Calculated properties

[r²SCAN] tetragonal Pd2Nb3 [I4/mmm, no. 139]: density of states within about 0.2 eV of the Fermi level = 0.764 states/eV per atom
[HSE06] monoclinic AgPd3Te (010) surface [P21/m, no. 11], d_slab = 7.1 Å: calculated band gap = 0.00 eV